Calculated properties

formula; symmetry; system; method; remark; result; lab value
Zn₃AuRhIrZr₃; #143; -; DFT (PBEsol); -; near-Fermi-level density of states (DOS, window half-width ≈ 0.4 eV) 0.600 states/eV per atom; -
Ir₃Ca₅O₁₂; #189; substitutional Cd impurity at the Ca site (6-fold site), 1 in 10; DFT (PBEsol); -; ΔE_sub 4.62 eV; -
SrZnF4; C2/c; Ba substituting for Sr, 1 in 4; PBEsol+D3; doubtful: it includes the strain energy of another functional's geometry; ΔE_sub 0.35 eV; -
gamma-H₄NI; -; substitutional Te impurity at the I site, 1 in 8; mBEEF; -; "net spin magnetic moment per cell 1.002 μ_B; maximum site-projected spin moment 0.448 μ_B"; -
L12 GaFe₃; -; -; DFT (r2SCAN); -; "C44 129.8 GPa; maximum site-projected spin moment 2.592 μ_B; Voigt-Reuss-Hill Poisson ratio ν_VRH 0.340"; GaFe3 (Fm-3m): ordered moment = 1.5 μB (for Fe, 298 K, site A)
RhIrLa₂B₂N₂(001) surface; #115; 15.0 Å film; hybrid DFT (HSE06); doubtful; vacuum work function 1.79 eV; -
W₂S₃Te; #10; 2D sheet, 3 layers; rVV10; -; mh* (harmonic average over directions) 0.700 m₀; -
Ga₂In₂N₃As(112̄0) surface; #160; 3.5 Å film; PET-OMat-S (machine-learned potential); -; surface energy 0.54 J m-2; -
GeSi₄C₂; #8; substitutional Sn impurity at the Si site (site 5 of 8), 1 in 24; AM05; -; near-Fermi-level density of states (DOS, window half-width ≈ 0.4 eV) 0.201 states/eV per atom; -
CrNb₂Ta₂N₅(110) surface; #107; 4.3 Å film; DFT (r2SCAN); not the ground state; surface energy 1.36 J m-2; -
AlCoIrTi; #216; substitutional Fe impurity at the Ir site, 1 in 8; r2SCAN+rVV10; doubtful: the average over energy may be far from the value at the Fermi level itself, and can even change the other way; DOS spin polarization near EF 86.12 %; -
Al₃CoRu₂; #129; -; PBEsol+SOC; -; near-Fermi-level density of states (DOS, window half-width ≈ 0.4 eV) 0.682 states/eV per atom; -
Nb3Ir; Pm-3n; Sr substituting for Nb, 1 in 24; SevenNet-0 (machine-learned potential); -; ΔE_sub 3.50 eV; -
GaP; #166; -; r2SCAN+D3(BJ); -; theoretical Eg^dir 1.610 eV; GaP (zincblende, F-43m): smallest direct gap = 2.78 eV (300 K, at zone centre)
Ca₂LiNa₃N₂I₂; #69; substitutional Sb impurity at the Ca site, 1 in 6; HSE06@PBE; -; "theoretical largest energy gap near the Fermi level 1.125 eV; theoretical occupied-unoccupied gap 1.125 eV; net spin magnetic moment per cell 0.997 μ_B; maximum site-projected spin moment 0.156 μ_B"; -
GaNiSc₂(110) surface; #123; 9.1 Å film; HISS; -; theoretical bandgap 0.00 eV; -
Cu₂RhMg₃(110) surface; #123; 4.4 Å film; HISS; -; near-Fermi-level density of states (DOS, window half-width ≈ 0.2 eV) 0.443 states/eV per atom; -
VSe2N3Cl2; P-1; -; M05; -; theoretical bandgap 2.23 eV; -
MnAgLi₂Cl₆; #1; neutral Mn-on-Li antisite defect (site 2 of 2), 30-atom cell; hybrid DFT (HSE06); -; "theoretical largest energy gap near the Fermi level 2.745 eV; theoretical occupied-unoccupied gap 0.484 eV; net spin magnetic moment per cell 18 μ_B; maximum site-projected spin moment 4.571 μ_B"; -
AuPtCa₂; #225; substitutional Na impurity at the Ca site, 1 in 16; r2SCAN+SOC; -; near-Fermi-level density of states (DOS, window half-width ≈ 0.4 eV) 0.431 states/eV per atom; -
Zn₃HgS₄; #38; -; DFT (PBEsol); -; V/N 20.7 Å3/atom; -
SnRh₃(100) surface; #139; 7.9 Å film; DFT (r2SCAN); -; vacuum work function 4.70 eV; -
NiRh₄; #87; neutral Ni-on-Rh antisite defect, 30-atom cell; DFT (r2SCAN); -; "average outward movement of the atoms coordinating the defect site -0.021 Å; largest host-atom relaxation distance 0.036 Å"; -
Au₂NiMg₄; #166; -; DFT (r2SCAN); -; "a-axis lattice constant 4.476 Å; lattice parameter c 21.77 Å"; -
Ni₇Ir; #225; -; rev-vdW-DF2; -; "near-Fermi-level density of states (DOS, window half-width ≈ 0.4 eV) 1.622 states/eV per atom; DOS spin polarization near EF -40.43 %; maximum site-projected spin moment 0.792 μ_B"; -
Cu₂HfSi₂; #139; substitutional Zn impurity at the Si site, 1 in 10; DFT (PBEsol); -; ΔE_sub 0.06 eV; -
NbTiHf₂N₄(112̄0) surface; #160; 6.2 Å film; hybrid DFT (HSE06); -; theoretical bandgap 0.00 eV; -
Na₃AsS₄; #31; -; PET-OMAD-S (machine-learned potential); -; bulk modulus B 23 GPa; -
Al₂TiBr₈; #15; substitutional Si impurity at the Al site, 1 in 8; HISS; -; "theoretical occupied-unoccupied gap 2.347 eV; net spin magnetic moment per cell 7 μ_B; maximum site-projected spin moment 1.735 μ_B"; -
Al₂ZnAu₈(001) surface; #2; 13.2 Å film; SOGGA; doubtful: it includes the strain energy of another functional's geometry; surface energy 1.22 J m-2; -
Ti3Ir2In3; P-62m; (10-10) surface, 19.0 Å film; BEEF-vdW; doubtful: it includes the strain energy of another functional's geometry; surface energy 1.66 J m-2; -
YScSb; P4/nmm; (100) surface, 10.7 Å film; hybrid DFT (HSE06); -; near-Fermi-level density of states (DOS, window half-width ≈ 0.2 eV) 0.771 states/eV per atom; -